Simulation summary

r²SCAN+rVV10 gives the etch step H2O2(g) → H2O (near the surface, with no covalent bond to it) + O (on a further Si and a further Si), with the surface's Si-Si parted (the first reaction of H2O2 near the Si-Si dimer bond of (*Si)2(*SiH)SiH; biaxially strained by -2%) on (2×1)-reconstructed Si(100) surface with each dimer atom capped by a single H (A_cell = 1.14 nm²) (remark: its k-points omit Γ, so the gap may be too wide) a calculated thin-slab energy gap before the reaction step, taking surface states into account of 1.66 eV, a calculated transition-state bandgap of the thin slab with surface states of 1.02 eV and a calculated energy gap Eg of the thin slab with its surface states after reaction, before product desorption of 1.62 eV.
HSE06-D3(BJ)//r²SCAN+rVV10 predicts that the etch step (*CH2)2(*O)SiF + H2O(g) → (*CH2)2SiF(OH) + *OH (H2O breaking the Si-O back bond; CH2 in place of two of the site's O neighbours) on low-cristobalite SiO2(101) carrying 4.9 single silanol (≡Si–OH) sites per nm² (A_cell = 1.63 nm²) has a calculated thin-slab energy gap before the reaction step, taking surface states into account of 7.10 eV, an energy of the highest occupied state of the initial slab, referenced to vacuum of -8.38 eV, a lowest unoccupied level of the slab relative to the vacuum level before reaction of -1.28 eV, a calculated transition-state bandgap of the thin slab with surface states of 6.83 eV and a calculated energy gap Eg of the thin slab with its surface states after reaction, before product desorption of 7.15 eV.